the gas-phase dissociation SnF4(SMe2) → SnF4 + Me2S / r2SCAN-D4//ωB97X-D3(BJ) (remark: not checked against measurements) / bond cleavage energy at 0 K: 1.10 eV
adsorbate-free Ru (0001) facet, intact adsorbed NH3, surface coverage 0.99 nm⁻² / r2SCAN on r2SCAN+rVV10 geometries / work function of the adsorbate-covered surface: 4.22 eV
Er-substituted polar orthorhombic ZrO$_{2}$ with Er on 12.5% of cation sites and 3.12% of the O sites vacant to compensate it, cell and ions relaxed to zero stress, single Zr$_{28}$Er$_{4}$O$_{62}$ SQS cell / HSE06 (remark: not checked against measurements; a more distorted form of the stress-free polar phase is lower; 4f levels left out) / calculated E$_{g}$ (counting any defect levels): 5.04 eV
undercoordinated C atom substituting for Si in the topmost layer and bonded only to three C near the boundary between SiO$_{2}$ and the polar faces of 4H-SiC (model 4), 0.9 Å into the 4H-SiC from interface 1, the Si face, (0001), of 4H-SiC against SiO2, total charge 0, reaction: C-H + H′2 → C-H′ + HH′ / HISS (remark: one path at one site in one model; the same calculation in HSE06 missed its lab check) / initial-state energy relative to the isolated neutral passivated site and gas-phase H$_{2}$: 0.18 eV / relative energy of the transition structure (zero: neutral passivated defect alone + gaseous H$_{2}$): 4.79 eV / energy of the final configuration relative to an isolated uncharged passivated centre and one H$_{2}$ molecule in vacuum: 0.18 eV